Compound & System & Theory & Remark & Initial-state O 1s core-level binding energy shift relative to the O average in the defect-free film [eV] & Initial-state chemical shift of the O 1s XPS binding energy from the same atom's defect-free value [eV] \\
\hline
amorphous In-Ga-Zn oxide (In:Ga:Zn = 1:2:1) & O atom (neighbours Zn at 1.86 Å (which has 4 O), Zn at 1.93 Å (4 O), In at 2.08 Å (4 O); 2.63 Å from the defect) at an O vacancy holding one H (charge -1; as H on metal; the missing O was bonded to 1 In, 1 Ga and 1 Zn; nearest metals Ga at 1.6 Å, Zn at 1.7 Å, In at 2.5 Å, Zn at 3.2 Å and Ga at 3.2 Å) & r²SCAN & not checked against measurements; a learned potential made the glass; metals trap two of the electrons, and in HSE06 such forms are almost never as stable as charge +1; without the cell's charged background, about 0.2 eV higher per unit of positive charge; with the core hole its sign may differ & -0.35 & -0.91 \\
a-In-Ga-O (cation ratio In:Ga = 2:1) & O atom (bonded to 2 In and 2 Ga; 2.44 Å from the defect) at an O vacancy with one H 2.8 Å away (charge -1; as H on metal; the missing O was bonded to 2 In and 2 Ga; the metals nearest to the vacant site are In at 1.8 Å, Ga at 1.9 Å, In at 2.2 Å, Ga at 2.5 Å and Ga at 3.6 Å) & r²SCAN & not checked against measurements; a learned potential made the glass; metals trap two of the electrons, and in HSE06 such forms are almost never as stable as charge +1; includes a lasting rearrangement of the glass; without the cell's charged background, about 0.2 eV higher per unit of positive charge; with the core hole its sign may differ & 0.00 & 0.07 \\
a-Ga-Zn-O (cation ratio Ga:Zn = 1:1) & O atom (bonded to 1 Ga and 3 Zn; 3.09 Å from the defect) at an O vacancy holding one H (charge +1; as H on metal; the missing O was bonded to 2 Ga and 1 Zn; nearest metals Ga at 1.8 Å, Ga at 1.9 Å, Zn at 2.6 Å, Zn at 2.9 Å and Ga at 3.3 Å) & r²SCAN & not checked against measurements; a learned potential made the glass; without the cell's charged background, about 0.2 eV higher per unit of positive charge; with the core hole its sign may differ & 0.38 & -0.04 \\
amorphous mixed oxide of indium, gallium and zinc in the atomic proportions 2:1:3 & O atom (bonded to 1 In and 2 Zn; 4.00 Å from the defect) at an O vacancy with one H 3.6 Å away (charge -1; as H on metal; the missing O was bonded to 1 In, 2 Ga and 1 Zn; the metals nearest to the vacant site are Ga at 1.3 Å, In at 1.7 Å, Zn at 2.7 Å, Ga at 3.1 Å and Zn at 3.3 Å) & r²SCAN & not checked against measurements; a learned potential made the glass; metals trap two of the electrons, and in HSE06 such forms are almost never as stable as charge +1; without the cell's charged background, about 0.2 eV higher per unit of positive charge; with the core hole its sign may differ & -0.13 & -0.04 \\